Crystal  System  Theory  Remark  Quadrupole coupling C_Q of ¹⁷O [MHz]
amorphous InGaZnO$_{4}$ (a-InGaZnO$_{4}$)  O atom (bonded to 2 In and 2 Ga; 3.44 Å from the defect) at an O vacancy holding one H (charge -1; as H on metal; the missing O was bonded to 3 In and 1 Zn; nearest metals Zn at 1.7 Å, In at 2.0 Å, In at 2.3 Å, In at 2.3 Å and Zn at 3.0 Å)  LAK on r2SCAN geometries  such values missed their lab check; a learned potential made the glass; it may ionize in a larger cell; metals trap two of the electrons, and in HSE06 such forms are almost never as stable as charge +1  2.22